HSE06 run on Zn2PO4 (P-1) finished: calculated direct gap Eg^dir = 4.28 eV
HSE06 run on K2Zr(BO3)2 (R-3m) finished: calculated direct gap Eg^dir = 5.34 eV, crystal density = 3.32 g/cc, energy relative to competing phases = -23 meV per atom
r2SCAN+rVV10 run on Cs2GeI4 (I4/mmm) finished: calculated direct gap Eg^dir = 1.04 eV
HSE06 run on Sn3OsWO4 (R3m) finished: calculated direct gap Eg^dir = 2.06 eV